Calculated properties

r²SCAN+rVV10 with HSE06 band edges run on Fd-3m LaRu2(110) on P6/mmm Li3N(10-10) (remark: this method failed a lab check: a barrier's change between two metals on one substrate) finished: electron barrier height = 0.00 eV, hole barrier height = 2.01 eV
r²SCAN+rVV10 with HSE06 band edges run on Au(001)–NaCl(110) interface finished: electron barrier height = 3.29 eV
r²SCAN+rVV10 with HSE06 band edges run on GdNbO4(110) with a Nb2Se(100) overlayer (remark: this method failed a lab check: a barrier's change between two metals on one substrate; 4f levels left out) finished: electron barrier height = 1.56 eV, hole barrier height = 3.62 eV
r²SCAN with hybrid band edges run on amorphous Al0.7Si0.3O0.37N0.86 on 4H-SiC (remark: a learned potential made the glass; this method failed a lab check: barrier for electrons) finished: conduction band lineup (Al0.7Si0.3O0.37N0.86 measured from 4H-SiC) = 0.912 eV
r²SCAN with hybrid band edges run on 4H-SiC channel with an a-Hf0.5Si0.5O1.22N0.52 dielectric (remark: a learned potential made the glass; this method failed a lab check: barrier for electrons) finished: conduction band lineup (Hf0.5Si0.5O1.22N0.52 measured from 4H-SiC) = 1.003 eV
r²SCAN with HSE06 band edges run on CuZn/6H-SiC(0001) Schottky junction (remark: this method failed its lab check) finished: electron barrier height = 1.22 eV, hole barrier height = 1.69 eV
r²SCAN+rVV10 with HSE06 band edges run on GdVO4(110) with a Sn(110) overlayer (remark: this method failed a lab check: a barrier's change between two metals on one substrate; 4f levels left out) finished: electron barrier height = 0.45 eV, hole barrier height = 4.01 eV
r²SCAN+rVV10 with HSE06 band edges run on I4/mmm ZrH2(101) on Pmn21 Cu3AsS4(110) (remark: this method failed a lab check: a barrier's change between two metals on one substrate) finished: electron barrier height = 0.40 eV, hole barrier height = 0.57 eV
r²SCAN with HSE06 band edges run on Pb/6H-SiC(000-1) Schottky junction (remark: this method failed its lab check) finished: electron barrier height = 2.50 eV, hole barrier height = 0.40 eV
r²SCAN+rVV10 with HSE06 band edges run on ZnSnF6(01-12) with a Ho(10-10) overlayer (remark: this method failed a lab check: a barrier's change between two metals on one substrate; 4f levels left out) finished: electron barrier height = 0.76 eV, hole barrier height = 5.57 eV
r²SCAN+rVV10 with HSE06 band edges run on MgWO4(010) with a Ta(110) overlayer (remark: this method failed a lab check: a barrier's change between two metals on one substrate) finished: electron barrier height = 0.47 eV, hole barrier height = 4.34 eV
r²SCAN+rVV10 with HSE06 band edges run on P42/mnm TaO2(100) on R-3m CuGaO2(11-20) (remark: this method failed a lab check: a barrier's change between two metals on one substrate) finished: electron barrier height = 0.06 eV, hole barrier height = 2.39 eV